- aminated m-HfO$_2$(001) with 3.8 bridging NH$_2$/nm² and 3.8 bridging OH/nm², O atom (in C7H5CoO2; bonded to C, and to 2 Hf of the surface) of reacted CoCp(CO)2 (turned into C7H7CoNO2 (with NH2 from the slab, on Hf)), coverage = 0.95/nm2: PBEsol ΔSCF on r²SCAN+rVV10 geometries (remark: its lab check passed, but had no case like this; the surface is metastable, as it has a lower form; other products may be lower; less sure, as electrons probably drifted into a level that the hole pulls down) O 1s core-level binding energy (CLBE, from the surface's pre-adsorption vacuum level, aligned to one measured peak) 536.41 eV, ΔBE(O 1s) vs. the substrate peak 1.60 eV